Compound; Symmetry; System; lab value; Theory; Remark; Result
monoclinic Sr₁₆Ni₁₅CoO₄₈; Cm; -; -; r²SCAN+U; -; bulk modulus K 96 GPa
La4Ga2O9; P21/c; -; -; r²SCAN+rVV10; -; "Wulff shape elongation 1.26; flatness of the minimum-surface-energy crystal shape 1.05; fractional area of the dominant set of symmetry-equivalent faces on the Wulff polyhedron 53 %; Wulff-shape surface energy Σγ_hkl A_hkl/ΣA_hkl 1.05 J/m2; E_f of a 5 nm nanoparticle -3.112 eV per atom; equilibrium morphology sphericity 0.87"
cubic zinc cobaltite; Fd-3m; -; -; r2SCAN meta-GGA; -; "shear modulus 92 GPa; Young's modulus E 243 GPa"
hexagonal AlZr₃N₂; P6₃/mmc; -; -; r2SCAN meta-GGA; -; "Wulff shape elongation 1.33; flatness of the minimum-surface-energy crystal shape 1; fractional area of the dominant set of symmetry-equivalent faces on the Wulff polyhedron 46 %; Wulff-shape surface energy Σγ_hkl A_hkl/ΣA_hkl 1.83 J/m2; E_f of a 5 nm nanoparticle -1.228 eV per atom; equilibrium morphology sphericity 0.93"
monoclinic CdZn₂S₃; Cc; neutral vacant Cd site (VCd); -; r2SCAN meta-GGA; -; vacancy-induced change in total magnetic moment 0.00 Bohr magnetons
hexagonal Bi₂Si₃O₉; P6₃/m; -; -; HSE06 hybrid DFT; -; mean atomic volume 14.1 Å³ per atom
tetragonal Fe₄Ni₃; I4/mmm; -; -; r2SCAN meta-GGA; -; "maximum on-site magnetic moment 2.94 Bohr magnetons; μ_0M_s 1.96 T; absolute spin polarisation at the Fermi level 56 %; ferromagnetic stabilization energy relative to the lowest competing magnetic order 33 meV per magnetic atom"
BaPd3Au2; P6/mmm; -; -; r2SCAN meta-GGA; −2.03 eV and −1.37 eV on other faces; S adsorption energy (r2SCAN) -1.65 eV
NaRhBi; P4/nmm; -; -; r2SCAN meta-GGA; -; "mass per unit volume 8.01 g/cm3; formation energy ΔE_cp relative to the most competing phases 25 meV atom⁻¹; cohesive energy per atom 3.22 eV per atom; DOS(E_F) 0.75 per eV per atom"
HgZn2S3; Cc; -; -; HSE06 hybrid DFT; -; computed E_g^dir 2.16 eV
monoclinic Ag₂HgSiTe₂S₂; C2; -; -; DD-RSH-CAM with spin-orbit coupling; -; computed DD-RSH-CAM minimum direct gap minus fundamental gap 0.02 eV
orthorhombic SrV₃O₉; C222₁; -; -; HSE06 hybrid DFT; -; computed E_g^dir 1.57 eV
hexagonal cadmium telluride; -; Si interstitial (Siᵢ); -; r²SCAN+rVV10; with the framework broken; E_bind (single Si interstitial) -2.90 eV
Tl2CdGeTe4; I-42m; (110) surface; -; the study of adsorption in HSE06 (starting from r²SCAN+rVV10's structures); -; adsorption energy E_ads of CO calculated with the HSE06 hybrid functional -0.02 eV
orthorhombic Hg₄CdSe₄S; Imm2; -; -; r2SCAN meta-GGA; -; "mass per unit volume 7.32 g/cm3; formation energy ΔE_cp relative to the most competing phases 19 meV atom⁻¹; cohesive energy per atom 1.95 eV per atom; DOS(E_F) 0.00 per eV per atom"
K2Au3Pb; Pmma; (001) surface; -; RPBE; relaxed again to a volume 11% larger than its try's; "DFT (RPBE) adsorption energy for H* 0.14 eV; DFT (RPBE) adsorption energy for O* 0.07 eV; difference in energy of adsorption (H minus O) at the GGA-RPBE level 0.07 eV"
orthorhombic Sr(VO)₂(PO₄)₂; Fdd2; -; -; HSE06 hybrid DFT; -; "computed E_g^dir 3.42 eV; mass per unit volume 3.95 g/cm3; formation energy ΔE_cp relative to the most competing phases -3 meV atom⁻¹"
monoclinic HgCd₂Te₃ (010); Cc; -; -; the study of adsorption in HSE06+D4 (starting from r²SCAN+rVV10's structures); -; "ΔE_ads of O (HSE06-D4) 2.34 eV; ΔE_ads of S (HSE06-D4) 0.63 eV; oxygen adsorption energy minus sulfur adsorption energy using HSE06 with the D4 dispersion correction 1.715 eV"
rock salt yttrium monosulfide; Fm-3m; -; density 4.92 g/cm³ (cubic); r2SCAN meta-GGA; -; "mass per unit volume 4.76 g/cm3; formation energy ΔE_cp relative to the most competing phases -26 meV atom⁻¹; cohesive energy per atom 5.79 eV per atom; DOS(E_F) 0.45 per eV per atom"
tetragonal In₂SiS; I-42d; -; -; HSE06 hybrid DFT; -; magnetic moment per atom 0.00 Bohr magnetons per atom
tetragonal Cu₂HgGeTe₄; I-42m; -; -; HSE06+D3; -; magnetic moment per atom 0.00 Bohr magnetons per atom
triclinic ZnTaO₄; P-1; -; -; r²SCAN+rVV10; -; mean atomic volume 11.8 Å³ per atom
orthorhombic CaGeN₂; Pbca; Ca-site Na (NaCa); -; r²SCAN, against HSE06's band edges; -; "depth ΔE of the deepest defect level from the closer of E_c and E_v 0.36 eV; acceptor ionization energy 0.36 eV; classical energy barrier to non-radiative capture at the defect 3.83 eV; acceptor-related photoluminescence band maximum ħω_max 3.02 eV"
orthorhombic Nd₃Cu₄Ge₄ (121); Immm; -; -; r2SCAN meta-GGA; -; surface formation energy 1.19 J/m2
orthorhombic ScPtCd (010); Cmcm; -; -; r2SCAN meta-GGA; -; work function φ 3.62 eV
TiBiH; P4/nmm; -; -; r²SCAN+D4; -; computed energy gap 0.00 eV
tetragonal Y₂Ru; I4/mcm; species: H2; -; r2SCAN meta-GGA; -; "energy liberated on incorporation of H₂ 2.09 eV per molecule; gravimetric H₂ uptake in the first step 0.36 %"
monoclinic Sc₅S₂; C2/c; -; -; r2SCAN meta-GGA; -; "Wulff shape elongation 1.09; flatness of the minimum-surface-energy crystal shape 1.03; fractional area of the dominant set of symmetry-equivalent faces on the Wulff polyhedron 13 %; Wulff-shape surface energy Σγ_hkl A_hkl/ΣA_hkl 1.163 J/m2; E_f of a 5 nm nanoparticle -0.935 eV per atom; equilibrium morphology sphericity 0.96"
Ag2Ga2TeSe3; C2; neutral Ag vacancy, Ag-rich; -; r²SCAN+rVV10; -; E_f 0.50 eV
Hf6N5; C2/m; -; -; r²SCAN+rVV10; -; mean atomic volume 12.5 Å³ per atom
rhombohedral SrBiFeTiO₆ (10-10); R3; on: anion; -; r²SCAN+U; -; ΔE_H* (anion site) -1.47 eV
SrTcP; P4/nmm; -; -; r²SCAN+rVV10; the magnetic order is undecided; "maximum on-site magnetic moment 0.28 Bohr magnetons; μ_0M_s 0.08 T; absolute spin polarisation at the Fermi level 0.00 %; ferromagnetic stabilization energy relative to the lowest competing magnetic order 3 meV per magnetic atom"